According to r²SCAN+rVV10, a short-circuited Mo(110)/Hf0.5Zr0.5O2(001)/Mo(110) capacitor with a polar Pca2_1 film (8 cation planes thick, ordered alloy, bcc Mo strained to fit the film, abrupt single-domain model, polarization counted from cubic fluorite, polarized from bottom to top, with one O vacancy between cation planes 7 and 8 from the bottom, on a site that is threefold in the bulk, one per 79 Å², neutral cell, planes counted from the interface that the polarization points away from) (remark: not checked against measurements) has an out-of-plane polar cation-anion offset in cation plane 2 of 0.26 Å, an out-of-plane polar cation-anion offset in cation plane 3 of 0.28 Å, an out-of-plane polar cation-anion offset in cation plane 4 of 0.28 Å, an out-of-plane polar cation-anion offset in cation plane 5 of 0.28 Å, an out-of-plane polar cation-anion offset in cation plane 6 of 0.29 Å and an out-of-plane polar cation-anion offset in cation plane 7 of 0.28 Å.